Computed values

formula & symmetry & case & theory & remark & result \\
\hline
gas-phase dissociative electron attachment e⁻ + GaMe2(OiPr) → GaMe(OiPr)⁻ + CH3 & - & - & PBE0-D3(BJ)//ωB97X-D3(BJ) & not checked against measurements & thermochemical threshold energy at 0 K 1.67 eV \\
amorphous InGaZnO4 (cooled at 270 K/ps) & - & 24 Ga atoms, defect-free, quenched sample 7 & LAK on r²SCAN geometries & such values missed their lab check; a learned potential made the glass & mean size of the quadrupole coupling C_Q of ⁷¹Ga (over all) 17.2 MHz; mean size of the quadrupole coupling C_Q of ⁷¹Ga (over the 18 bonded to 4 O) 18.1 MHz; mean size of the quadrupole coupling C_Q of ⁷¹Ga (over the 6 bonded to 5 O) 14.4 MHz \\
amorphous multicomponent oxide with In, Ga and Zn cations in a mole ratio of 1:1:2 & - & 90 O atoms, defect-free, melt-quenched sample 4 & r2SCAN meta-GGA & not checked against measurements; a learned potential made the glass & mean initial-state O 1s binding-energy shift (of the 3 bonded to 1 In and 2 Ga, relative to the mean of all) 0.31 eV; mean initial-state O 1s binding-energy shift (of the 3 bonded to 1 In, 2 Ga and 1 Zn, relative to the mean of all) 0.42 eV; mean initial-state O 1s binding-energy shift (of the 11 bonded to 1 In, 1 Ga and 1 Zn, relative to the mean of all) -0.22 eV; mean initial-state O 1s binding-energy shift (of the 15 bonded to 1 In, 1 Ga and 2 Zn, relative to the mean of all) 0.08 eV; mean initial-state O 1s binding-energy shift (of the 4 bonded to 1 In and 2 Zn, relative to the mean of all) -0.24 eV; mean initial-state O 1s binding-energy shift (of the 9 bonded to 1 In and 3 Zn, relative to the mean of all) -0.02 eV \\
electron-impact fragmentation of SbH₂(NCO) gas into the positive ion SbH₂⁺ and the negative ion NCO⁻ & - & - & B2GP-PLYP-D3(BJ)//ωB97X-D3(BJ) & not checked against measurements & thermochemical threshold energy at 0 K 8.30 eV \\
the gas-phase ion-pair formation e⁻ + GeH2F → GeH2⁺ (as loosely held pieces) + F⁻ + e⁻ & - & - & ωB97M-V//ωB97X-D3(BJ) & not checked against measurements & thermochemical threshold energy at 0 K 9.55 eV \\
Al1 Ni3 & Pm3̄m & Bᵢ migration, rate-limiting transition state for 3D diffusion, B with 4 Ni and 2 Al neighbors & r2SCAN meta-GGA & run without spin, though r2SCAN would give the crystal moments & Bader charge of B -0.41 e; Bader volume of B 8.2 Å³ \\
gas-phase reaction B(iBu)Cl2 → BHCl2 + Me2C=CH2 & - & - & ωB97M-V//PBE0-D3(BJ) in PySCF & not checked against measurements & reaction enthalpy at 298 K 127.0 kJ/mol \\
dissociative electron capture by gaseous CBrI to give CBr + I⁻ & - & - & r²SCAN-D4//ωB97X-D3(BJ) & not checked against measurements & thermochemical threshold energy at 0 K -0.91 eV \\
H-transfer step from adsorbed CH₂C(CH)OH to the Cu(111) surface, CH₂C(CH)OH* → CH₂C(CH)O* + H* & - & - & harmonic transition-state theory on RPBE//rev-vdW-DF2 & - & log10 of the forward rate constant in s⁻¹ (200 °C) -0.7; log10 of the forward rate constant in s⁻¹ (300 °C) 1.7; log10 of the forward rate constant in s⁻¹ (400 °C) 3.4; log10 of the backward rate constant in s⁻¹ (300 °C, per site at unit coverages) 6.9 \\
Ti(OMe)4 adsorbed on amorphous SiO2 with 4.1 OH per nm² & - & undissociated, 0.69 molecules/nm² & HSE06-D3//r²SCAN+rVV10 & the same calculation in r2SCAN+rVV10 missed its lab check; one small patch, and a learned potential made the glass; counts from the monomer, though the vapour can be largely dimers; the surface is metastable, as it has a lower form & adsorption energy (negative if bound) -1.37 eV \\
InMe3 adsorbed on bare Si0.5Ge0.5(100), with buckled dimers (p(2×2)) & - & coverage 0.82 per nm², reacted: split into InCH3 (on Ge and Si), CH3 (on Ge) and CH3 (on Si), 2 In-C bonds opened & r²SCAN+rVV10 & one random arrangement of the alloy & nonlocal dispersion term of the adsorption energy -0.39 eV \\
precursor complex in the gas-phase ligand metathesis of TaBr₅ with AlCl₃ giving TaBr₄Cl and AlBrCl₂ & - & singlet state & r²SCAN-D4//ωB97X-D3(BJ) & not checked against measurements & enthalpy at 298 K relative to the separated reactants -50.2 kJ/mol \\
H-covered Si(110) with one adatom bound to each topmost Si & - & etch step (*Si)(*SiH)2SiH + NH3(g) → (*SiH)2SiH(NH2) + *SiH (NH3 breaking the Si-Si back bond), periodic slab with a lateral area of 1.25 nm² & RPBE//r²SCAN+rVV10 & not checked against measurements & adsorption energy before reaction (negative if bound) 0.04 eV; reaction energy (from the separated reactants to the product) 0.61 eV; reaction energy (from the separated reactants to the product, at the best site found) 0.58 eV \\
reaction SiF* + H* → HF* + Si* on Si-terminated C49-TiSi2(021) (axes a < c < b) & - & - & harmonic transition-state theory on rev-vdW-DF2 & this method missed its lab check on barriers & log10 of the forward rate constant in s⁻¹ (200 °C, per site at unit coverages) -9.6; log10 of the forward rate constant in s⁻¹ (300 °C, per site at unit coverages) -5.6; log10 of the forward rate constant in s⁻¹ (400 °C, per site at unit coverages) -2.8; log10 of the backward rate constant in s⁻¹ (300 °C, per site at unit coverages) 8.3 \\
dissociative electron capture by gaseous ZrOI to give ZrO + I⁻ & - & - & ωB97M-V//ωB97X-D3(BJ) & not checked against measurements; a ground state's spin is unsure; spin-contaminated & thermochemical threshold energy at 0 K 0.38 eV \\
monocation [La(SO₄)(H₂O)₇]⁺ in water solution & - & capped square antiprismatic, singlet, ligand bound by 2 sulfuryl O; ligand, in any protonation state: sulfate & B3LYP-D4/C-PCM with no outer waters & - & O-H bond length of the most positive H 0.971 Å; zero-point energy 476.6 kJ/mol; coordination number of La 9 \\